r²SCAN predicts that an O atom (neighbours Ga at 1.86 Å (which has 4 O), Zn at 1.88 Å (4 O), Zn at 1.98 Å (4 O)) in low-density a-InGaZnO4 (ρ = 5.53 g/cm³) (pristine, quenched model 5) (remark: not checked against measurements; a learned potential made the glass) has an initial-state oxygen 1s core-electron binding energy minus its mean value in the film without defects of -0.12 eV.